Simulation summary

| Formula | Space group | Method | Result |
|---|---|---|---|
| CsIO3 | R3m | r²SCAN | second-order elastic constant C11 46.2 GPa; second-order elastic constant C12 15.0 GPa; second-order elastic constant C13 12.2 GPa; second-order elastic constant C33 37.1 GPa; second-order elastic constant C44 14.0 GPa; second-order elastic constant C14 -3.7 GPa |
| A-site-ordered perovskite Fe₄Cu₃LuO₁₂ | - | r2SCAN+U | second-order elastic constant C11 342 GPa; second-order elastic constant C12 148 GPa; second-order elastic constant C44 103 GPa |
| YSc₄Se₅ (yttrium scandium selenide) | Immm, #71 | r²SCAN | second-order elastic constant C11 143 GPa; second-order elastic constant C12 25.6 GPa; second-order elastic constant C13 92.5 GPa; second-order elastic constant C22 207 GPa; second-order elastic constant C23 26.1 GPa; second-order elastic constant C33 143 GPa |
| TiPO₄F | C2/c, #15 | r²SCAN | second-order elastic constant C44 30.8 GPa; second-order elastic constant C55 110 GPa; second-order elastic constant C66 68.8 GPa; second-order elastic constant C15 -70.5 GPa; second-order elastic constant C25 0.1 GPa; second-order elastic constant C35 8.8 GPa |
| Ca₃C₃Se | P1, #1 | r²SCAN | second-order elastic constant C24 -6.9 GPa; second-order elastic constant C25 -1.6 GPa; second-order elastic constant C26 -1.2 GPa; second-order elastic constant C34 10.6 GPa; second-order elastic constant C35 -6.8 GPa; second-order elastic constant C36 -1.5 GPa |
| Ti₂ON | P4/mmm, #123 | r²SCAN | second-order elastic constant C11 440 GPa; second-order elastic constant C12 234 GPa; second-order elastic constant C13 95.6 GPa; second-order elastic constant C33 562 GPa; second-order elastic constant C44 105 GPa; second-order elastic constant C66 236 GPa |
| protoenstatite (MgSiO₃) | - | r²SCAN | second-order elastic constant C44 88.5 GPa; second-order elastic constant C55 55.6 GPa; second-order elastic constant C66 67.5 GPa |
| SrAg2SnSe2S2 | C2 | r2SCAN+rVV10 | second-order elastic constant C46 -0.6 GPa |
| PrRe₄Si₂ (praseodymium rhenium silicide) | Cmmm, #65 | r²SCAN | second-order elastic constant C44 128 GPa; second-order elastic constant C55 151 GPa; second-order elastic constant C66 131 GPa |
| Ti-Cr-Mn compound Ti₂Cr₃Mn | R3̄m, #166 | r²SCAN | second-order elastic constant C11 328 GPa; second-order elastic constant C12 163 GPa; second-order elastic constant C13 121 GPa; second-order elastic constant C33 258 GPa; second-order elastic constant C44 83.9 GPa; second-order elastic constant C14 11.6 GPa |
| AgMn₇O₁₂ (silver manganese oxide) | Im3̄, #204 | r2SCAN+U | second-order elastic constant C11 295 GPa; second-order elastic constant C12 158 GPa; second-order elastic constant C44 80.4 GPa |
| Ta-Nb-Mo-Co compound TaNb₂MoCo₂ | Fmm2, #42 | r²SCAN | second-order elastic constant C44 89.3 GPa; second-order elastic constant C55 83.0 GPa; second-order elastic constant C66 87.6 GPa |